DFT results

NaLi2CuS2 (P-6m2) by PBE -> theoretical lowest direct band-gap energy E_dir 0.570 eV
TiHfSi2O8 (No. 119), ε_biax = +1.2% in the (001) plane by HSEsol -> theoretical lowest direct band-gap energy E_dir 4.080 eV